First-principles data

Calculations on the reaction PH* → P* + H* (decomposition of an adsorbed fragment; the group's H moves to a surface Ge atom that is two bonds from its site) bridging the two atoms of one dimer (Ge and Ge) on otherwise clean Ge(001)-2×1 (2.56 nm² cell) with r2SCAN+rVV10 (remark: other bonds change too; the surface rearranged as it relaxed) yield a H–Ge distance for the bond formed in the reaction, in the product of 1.53 Å.